Calculated properties

Within PET-OMat-S (machine-learned potential), Ga2NSb (P3m1) (at 10 GPa) is found to have a lowest Γ-point phonon frequency excluding acoustic modes (imaginary reported as negative) of 22.79 cm^-1.
Within r2SCAN+D3(BJ), C10H6N4O4 (Fmmm) is found to have a lowest Γ-point phonon frequency excluding acoustic modes (imaginary reported as negative) of 87.20 cm^-1.
Within MACE-MPA-0 (machine-learned potential), cubic Ba<sub>2</sub>RuBiO<sub>6</sub> (Fm-3m) (remark: not the ground state) is found to have a lowest Γ-point phonon frequency excluding acoustic modes (imaginary reported as negative) of -107.3 cm^-1.
hexagonal NaBeAs (P6<sub>3</sub>/mmc) (+1% biaxial strain parallel to (10-10)) was studied in r2SCAN, where its lowest Γ-point phonon frequency excluding acoustic modes (imaginary reported as negative) equals 64.98 cm^-1, its orientationally averaged electronic relative permittivity ε<sub>r</sub>,∞ equals 7.051 and its directionally averaged long-wavelength refractive index equals 2.655.
tetragonal Sc<sub>2</sub>BC<sub>2</sub> (I4/mmm) (-0.75% biaxial strain parallel to (001)) was studied in MACE-MPA-0 (machine-learned potential), where its lowest Γ-point phonon frequency excluding acoustic modes (imaginary reported as negative) equals 201.6 cm^-1.
rhombohedral Cd<sub>2</sub>Zn<sub>3</sub>SSe<sub>4</sub> (R3m) was studied in MACE-MPA-0 (machine-learned potential), where its lowest Γ-point phonon frequency excluding acoustic modes (imaginary reported as negative) equals 27.55 cm^-1.
An atomically thin sheet of TiSSe was studied in PBEsol, where its lowest Γ-point phonon frequency excluding acoustic modes (imaginary reported as negative) equals 140.0 cm^-1.
monoclinic C<sub>6</sub>H<sub>6</sub>N<sub>2</sub>OS<sub>2</sub> (P2<sub>1</sub>) (0.5 GPa) was studied in SevenNet-0+D3(BJ) (machine-learned potential) (remark: doubtful: it relaxed to a cell whose proportions differ from the given one's by over 8%), where its lowest Γ-point phonon frequency excluding acoustic modes (imaginary reported as negative) equals 59.69 cm^-1.
rhombohedral MgMoN<sub>2</sub> (R-3m) was studied in PBEsol, where its lowest Γ-point phonon frequency excluding acoustic modes (imaginary reported as negative) equals 197.4 cm^-1.
La2Fe2Al2C (C2/m) was studied in MACE-MPA-0 (machine-learned potential) (remark: doubtful: it relaxed to a cell whose proportions differ from the given one's by over 8%), where its lowest Γ-point phonon frequency excluding acoustic modes (imaginary reported as negative) equals 92.76 cm^-1.
NbMoCo4 (F-43m) was studied in MACE-MPA-0 (machine-learned potential), where its lowest Γ-point phonon frequency excluding acoustic modes (imaginary reported as negative) equals 43.00 cm^-1.
Within PBEsol, orthorhombic Mn<sub>3</sub>Al<sub>2</sub>Ge (Cmmm) is found to have a lowest Γ-point phonon frequency excluding acoustic modes (imaginary reported as negative) of 172.9 cm^-1.
Within SevenNet-l3i5 (machine-learned potential), orthorhombic BaSrGa<sub>2</sub>H<sub>10</sub> (Imm2) is found to have a lowest Γ-point phonon frequency excluding acoustic modes (imaginary reported as negative) of -201.7 cm^-1.
Within PET-OMat-S (machine-learned potential), tetragonal CaNi<sub>2</sub>Sb<sub>2</sub> (P4/nmm) is found to have a lowest Γ-point phonon frequency excluding acoustic modes (imaginary reported as negative) of 14.26 cm^-1.
Within PET-OMAD-S (machine-learned potential), monoclinic Si<sub>5</sub>Se<sub>5</sub>S (Cm) is found to have a lowest Γ-point phonon frequency excluding acoustic modes (imaginary reported as negative) of 92.85 cm^-1.
AuSnSb (F-43m) was studied in optB88-vdW, where its lowest Γ-point phonon frequency excluding acoustic modes (imaginary reported as negative) equals 79.56 cm^-1.
PtNi3Ge2 (P4mm) was studied in PET-OMat-S (machine-learned potential), where its lowest Γ-point phonon frequency excluding acoustic modes (imaginary reported as negative) equals 73.89 cm^-1.
Within PET-OMat-S (machine-learned potential), hexagonal LaGa<sub>2</sub> (P6/mmm) (+2% uniaxial deformation along [1-100], cell otherwise fixed) is found to have a lowest Γ-point phonon frequency excluding acoustic modes (imaginary reported as negative) of 46.08 cm^-1.
Within PET-OMat-S (machine-learned potential), orthorhombic TaWIrNi<sub>5</sub> (Amm2) is found to have a lowest Γ-point phonon frequency excluding acoustic modes (imaginary reported as negative) of 93.26 cm^-1.
monoclinic Co<sub>2</sub>Pd<sub>4</sub>Ni<sub>3</sub> (C2/m) was studied in PET-OMat-S (machine-learned potential), where its lowest Γ-point phonon frequency excluding acoustic modes (imaginary reported as negative) equals 65.89 cm^-1.
hexagonal FeCo<sub>4</sub>Ni (P6/mmm) was studied in PBEsol, where its lowest Γ-point phonon frequency excluding acoustic modes (imaginary reported as negative) equals -35.76 cm^-1.
Within MACE-MPA-0 (machine-learned potential), PtAl5 (P-3m1) is found to have a lowest Γ-point phonon frequency excluding acoustic modes (imaginary reported as negative) of 59.29 cm^-1.
YAuOS (Cmme) was studied in SevenNet-0 (machine-learned potential), where its lowest Γ-point phonon frequency excluding acoustic modes (imaginary reported as negative) equals 26.04 cm^-1.
monoclinic Mg<sub>2</sub>ScWO<sub>6</sub> (C2/m) was studied in SevenNet-0 (machine-learned potential), where its lowest Γ-point phonon frequency excluding acoustic modes (imaginary reported as negative) equals -51.10 cm^-1.
Within MACE-MPA-0 (machine-learned potential), monoclinic PbTi<sub>4</sub>O<sub>9</sub> (C2) is found to have a lowest Γ-point phonon frequency excluding acoustic modes (imaginary reported as negative) of 15.93 cm^-1.
triclinic SnCd<sub>2</sub>ZnSe<sub>4</sub> (P1) was studied in PET-OMAD-S+D3(BJ) (machine-learned potential), where its lowest Γ-point phonon frequency excluding acoustic modes (imaginary reported as negative) equals 25.14 cm^-1.
Within EAM (force field), rhombohedral Fe<sub>3</sub>Ni<sub>2</sub> (R-3m) is found to have a lowest Γ-point phonon frequency excluding acoustic modes (imaginary reported as negative) of 64.90 cm^-1.
YTeSe2O (P4/nmm) was studied in MACE-MPA-0 (machine-learned potential), where its lowest Γ-point phonon frequency excluding acoustic modes (imaginary reported as negative) equals 36.70 cm^-1.
Within PBEsol, LaYScAlO6 (R3) (+0.8% biaxial strain in the (0001) plane) is found to have a lowest Γ-point phonon frequency excluding acoustic modes (imaginary reported as negative) of 115.7 cm^-1, an orientationally averaged electronic relative permittivity ε<sub>r</sub>,∞ of 4.717, a directionally averaged long-wavelength refractive index of 2.172 and a birefringence n<sub>∥</sub> − n<sub>⊥</sub> relative to the optic axis of -0.104.
Within SevenNet-l3i5 (machine-learned potential), rhombohedral Ti<sub>7</sub>Cr<sub>6</sub> (R-3m) is found to have a lowest Γ-point phonon frequency excluding acoustic modes (imaginary reported as negative) of 75.89 cm^-1.
Within MACE-MPA-0 (machine-learned potential), Cr7Ga (I4/mmm) is found to have a lowest Γ-point phonon frequency excluding acoustic modes (imaginary reported as negative) of 157.8 cm^-1.
Within PBEsol, hexagonal SrHOBr (P6<sub>3</sub>mc) is found to have a lowest Γ-point phonon frequency excluding acoustic modes (imaginary reported as negative) of 33.33 cm^-1, an orientationally averaged electronic relative permittivity ε<sub>r</sub>,∞ of 3.131, a directionally averaged long-wavelength refractive index of 1.769 and a birefringence n<sub>∥</sub> − n<sub>⊥</sub> relative to the optic axis of -0.010.